| formula | space group | case | functional | remark | net magnetization [μB/atom] | experiment |
|---|---|---|---|---|---|---|
| AlB2-type B$_2$Mn | - | - | HSE06 | - | 0.00 | saturation moment per atom = 0.0833 μB (AlB2 type, bulk magnetic measurements) |
| AgAsCuO$_4$ | I-4 | - | SCAN0 | - | 0.14 | - |
| Fe$_2$LiSi | Fm-3m | - | mBEEF | - | 0.64 | - |
| Te$_2$V | P6$_3$mc | - | BEEF-vdW | - | 0.40 | - |
| AuCaMnSi$_2$ | I-4m2 | - | PBEsol+SOC | - | 0.69 | - |
| Cd$_2$HgMnS$_4$ | R3m | - | HSE06 | not the ground state | 0.62 | - |
| Co$_4$Si | I4/m | -1.5% uniaxial strain along [001] | AM05 | - | 0.91 | - |
| tetragonal GaMn$_3$ | - | - | LDA | - | 0.46 | saturation moment per atom = 0.1 μB (D0_22) |
| Ir$_3$Mn$_2$RhTa$_2$ | Fmmm | - | HSE06 | doubtful: it relaxed to a cell whose proportions differ from the given one's by over 8% | 0.99 | - |
| HfO$_8$V$_3$ | Immm | - | r2SCAN | - | 0.25 | - |
| FePdPtTa | I-4m2 | - | LDA | - | 0.40 | - |
| CrHf$_5$ | P4/mmm | - | AM05 | - | 0.37 | - |
| hexagonal close-packed Ni | - | +4.5% shear strain between [1-100] and [11-20] | PBEsol | - | 0.65 | unstrained Ni (Fm-3m): saturation moment per atom = 0.6 μB (bulk) |
| B$_3$CCo$_8$ | P422 | - | LDA | - | 0.49 | - |
| Au$_2$CoIn$_2$ | P3m1 | - | HSE06 | - | 0.40 | - |
| SnHfV2S8 | P2/m | on the lattice of SnHfNb2S8 | BEEF-vdW | - | 0.15 | - |